BEEF-vdW, on RPBE's structures run on Ti2CO in P4/nmm, (001) surface, slab: large finished: E_ads(H) from BEEF-vdW = 0.03 eV
GGA-PBEsol run on Ti5H4S2 in I4/mmm finished: crystal density = 4.30 g/cm3, formation energy with respect to competing phases = 118 meV atom⁻¹, DOS at E_F = 0.48 per eV per atom
r²SCAN+rVV10 run on MgCd3Te4 in P-43m finished: shear elastic modulus = 13 GPa, tensile modulus = 36 GPa
r2SCAN meta-GGA run on ZrTc4Ge2 in P42/mnm finished: net magnetization = 0.00 μB per atom
r2SCAN meta-GGA run on U3Pt4 in R-3 finished: net magnetization = 1.12 μB per atom
HSE06 hybrid DFT run on NaSr4GdYAl(BO3)6 in P1 finished: computed E_g^dir = 6.75 eV
GGA-PBEsol run on (331)-oriented pyrochlore Y2Ge2O7 surface (remark: may be polar) finished: γ_surf = 1.49 J/m^2
r²SCAN+rVV10 run on anti-Ruddlesden-Popper Sr4P2O in I4/mmm finished: V/N = 26.1 A^3/atom
r²SCAN+U run on KAg23Ni7InF48 in P1 finished: highest magnetic moment on any atom = 1.69 μ_B, ferromagnetic stabilization energy relative to the lowest competing magnetic order = -45 meV per magnetic atom
band alignment (HSE06, as a correction to r²SCAN+rVV10) run on GeSi17C18 in Pm, (010) surface, against: Si finished: CBO with respect to Si (HSE06) = 1.13 eV, HSE06 valence band offset E_v(Si) − E_v(material) = 0.77 eV, minimum band offset relative to silicon (HSE06) = 0.77 eV
r²SCAN+rVV10 run on (001)-oriented Ag13Cu10Te3I21 surface in Pmm2 finished: γ_surf = 0.20 J/m^2
r²SCAN with independent particles and HSE06's gap run on Na2Li2Sr2CaSi2N6 in Cm, gap: HSE06, wavelength: 589, thickness: 500 finished: variation of the optical absorption onset with polarisation = 0.35 eV, optical absorption coefficient α at 589 nm = 0.00 per μm, theoretical maximum solar cell efficiency for a film 500 nm thick = 1.0 %, independent-particle electronic dielectric constant = 4.35, Abbe number V_d = 17.2
r2SCAN meta-GGA run on KPt4Ge12 in Im-3 finished: net magnetization = 0.00 μB per atom
r2SCAN meta-GGA run on Y3Pt8Ga6 in P-6m2 finished: net magnetization = 0.00 μB per atom
r2SCAN meta-GGA run on Mn3Al2Si4 in C222 finished: net magnetization = 0.00 μB per atom
r2SCAN meta-GGA run on Hf6CN2 in P-31m finished: ΔH_f = -1.16 eV/atom
r²SCAN+rVV10 run on wurtzite AlAs in P63mc finished: net magnetization = 0.00 μB per atom
r2SCAN meta-GGA run on Ir7Be4Si3 in R-3m finished: ΔH_f = -0.74 eV/atom
r²SCAN+rVV10 run on CaMnSi in P4/nmm finished: shear elastic modulus = 46 GPa, tensile modulus = 111 GPa
r²SCAN, against HSE06's band edges run on Te2O5 in P21, Sb dopant on a Te site finished: E_A − E_V = 0.87 eV, distance of the deepest charge transition level from the closer band edge = 0.87 eV
r2SCAN meta-GGA run on Na2Si2O5 in Pccn finished: shear elastic modulus = 37 GPa, tensile modulus = 89 GPa [lab value: Na2Si2O5 (amorphous): shear modulus 22.9 GPa, Young's modulus 60.3 GPa]
r2SCAN meta-GGA run on ZrTi2C3 in P-3m1 finished: V/N = 11.1 A^3/atom
r2SCAN meta-GGA run on Li3CuGa4S8 in P-4 finished: crystal density = 3.30 g/cm3, formation energy with respect to competing phases = 4 meV atom⁻¹, E_coh = 3.78 eV/atom
r2SCAN meta-GGA run on HfZr3CN3 in Pm-3m finished: net magnetization = 0.00 μB per atom
r²SCAN+rVV10 run on HgIn4Te7 in C2 finished: ΔH_f = -0.39 eV/atom
r²SCAN+rVV10 run on (001)-oriented Ag2HgSnTe2S2 surface in C2 finished: γ_surf = 0.38 J/m^2
HSE06 hybrid DFT run on LiCr2Mo3O12 in P-1 finished: computed energy band gap = 1.91 eV
HSEsol run on Cs12Ag6Bi5AuCl36 in C2/m finished: crystal density = 4.33 g/cm3, formation energy with respect to competing phases = 10 meV atom⁻¹
r2SCAN meta-GGA run on HfNiGe in Pnma finished: bulk modulus K = 172 GPa
PBEsol, at the ground state's structure run on GdAlO3 in P63/mmc finished: estimated E_C − E_5d(Ce³⁺) = -0.37 eV
r²SCAN+rVV10 run on Mo3TeS5 in Cmc21 finished: shear elastic modulus = 35 GPa, tensile modulus = 86 GPa
r2SCAN meta-GGA run on Mn2Bi in Cmcm finished: highest magnetic moment on any atom = 3.78 μ_B, μ_0M_s = 0.00 T, abs(P(E_F)) = 0.00 %, ferromagnetic stabilization energy relative to the lowest competing magnetic order = -187 meV per magnetic atom